crystal  symmetry  system  functional  remark  substitution energy [eV]
Y2Sc3In2N7  Imm2  substitutional lead impurity at the indium site (site 1 of 2), 1 in every 4 substituted  MACE-MPA-0+D3(BJ) (machine-learned potential)  -  1.65
zirconium disilicide (ZrSi2)  Fddd  substitutional gallium impurity at the silicon site, 1 in every 24 substituted  PBE  -  0.46
wurtzite lithium bromide  -  substitutional copper impurity at the lithium site, 1 in every 18 substituted  LDA  doubtful: it includes the strain energy of another functional's geometry  2.92
Sn2GeSi3N8  C2  substitutional indium impurity at the silicon site (site 1 of 2), 1 in every 6 substituted  PET-OMat-S (machine-learned potential)  -  4.13
LaNi2As2  Cmme  substitutional chromium impurity at the nickel site (4-fold site), 1 in every 12 substituted  PBEsol  -  1.15
Ta2NbWMo2  Cmm2  substitutional tin impurity at the niobium site, 1 in every 4 substituted  PET-MAD-S 1.6 (machine-learned potential)  -  0.66
Sn2Ge3Si3  P3m1  substitutional gallium impurity at the germanium site (site 3 of 3), 1 in every 12 substituted  PET-OMat-S (machine-learned potential)  -  0.17
LiFeP  P4/nmm  substitutional chlorine impurity at the phosphorus site, 1 in every 8 substituted  PBEsol  -  1.54
rhodium(IV) oxide (RhO2)  P4_2/mnm  substitutional chlorine impurity at the oxygen site, 1 in every 16 substituted  SevenNet-0 (machine-learned potential)  -  1.62
W2Mo2S7Se  Cm  substitutional phosphorus impurity at the sulfur site (site 4 of 7), 1 in every 14 substituted  PBE+D3(BJ)  -  1.84
BiSbSeTe2  R3m  P substituting for Se, 1 in 7  PBE+D3(BJ)  -  1.36
AuLi3  Fm-3m  Ni substituting for Au, 1 in 8  SevenNet-l3i5 (machine-learned potential)  -  1.75